1. AgBa2Si3 (space group Fddd, No. 70), (001) surface plane, terminated by half a plane of Ba, with AgSi3 beneath: r²SCAN workfunction 1.7 eV